Calculated properties

Calculations on Ti₆Fe₅Al (Immm) with EAM (force field) yield a mean atomic volume of 14.5 Å3/atom.